| Crystal | Symmetry | System | Theory | Result |
|---|---|---|---|---|
| ordered Mg0.5Zn0.5O | #115 | +1% uniaxial strain along [001] | r2SCAN | strain-induced change in total energy 0.220 meV per atom; longitudinal stress in uniaxial tension (+) or compression (−) 0.615 GPa |
| Ca1 Mg1 Te2 | #166 | -1.2% biaxial strain in the (0001) plane | MACE-MPA-0 (machine-learned potential) | strain-induced change in total energy 2.271 meV per atom; mean in-plane normal stress in the tension-positive convention -1.044 GPa |
| Au1 Mg3 Pt2 | #123 | +1.5% biaxial strain in the (110) plane, other dimensions held | PET-OMAD-S (machine-learned potential) | strain-induced change in total energy 5.264 meV per atom; mean in-plane normal stress in the tension-positive convention 3.404 GPa |
| Ag2 Cs1 F6 Rh1 | #148 | -0.8% uniaxial strain along [11-20] | PET-OMat-S (machine-learned potential) | strain-induced change in total energy 0.102 meV per atom; longitudinal stress in uniaxial tension (+) or compression (−) -0.221 GPa |